Simulation summary

We ran r²SCAN+rVV10 on one N atom on free-standing graphene with a six-atom hole (one ring) whose 6 rim atoms are replaced by O (at its deepest site) (remark: bonds of the sheet break open; new bonds form within the sheet) and found that its out-of-plane distance from the sheet's midplane is 0.17 angstrom, its Bader net charge Q_N is -1.16 e, its N magnetic moment integrated in the PAW sphere is 0.22 μ_B, its shortest distance between the guest N and the C atoms of the sheet is 1.32 angstrom, its maximum displacement d_max of any atom in the sheet is 2.38 angstrom and its net magnetic moment is 1 μ_B.
When gaseous InMe2(OiPr) (name: isopropoxodimethylindium) is calculated with binary-encounter-Bethe (BEB) theory on Hartree-Fock orbitals with an ωB97M-V threshold (remark: not checked against measurements), the total ionization cross section at an incident electron energy of 10 eV is 0.276 Å², the total ionization cross section at an incident electron energy of 12 eV is 1.03 Å² and the total ionization cross section at an incident electron energy of 15 eV is 2.60 Å².
When the S–vacancy complex (S_N–V_Al) in wurtzite aluminium nitride [P6_3mc, No. 186] (minimum-energy configuration at every charge state) is calculated with DFT-r2SCAN (remark: not checked against measurements), the minimum eigenvalue of the elastic dipole tensor P(q = -1), electron chemical potential at the VBM (positive for a defect that expands the host) is 8.3 eV, the intermediate principal value of the force dipole tensor (elastic dipole, positive for dilation of the crystal) in the -1 charge state, EF at the valence band top is 16.0 eV and the P_max(q = -1, EF = E_VBM), largest eigenvalue of the elastic dipole tensor (positive = expansion) is 19.8 eV.
We ran BEEF-vdW on rev-vdW-DF2 geometries on an ordered monolayer of the phosphonic acid C8H19O3P (R-PO(OH)2 → RPO3H* + ½ H2, R = octyl) on bare Pd(111) (4.36 molecules per nm², 2 per cell) (remark: not checked against measurements; r2SCAN+rVV10's magnetism here may be an artefact) and found that its SAM formation energy per molecule vs the unfunctionalized surface and gas-phase precursor (negative if exothermic) is -0.92 eV and its Φ_bare is 5.47 eV.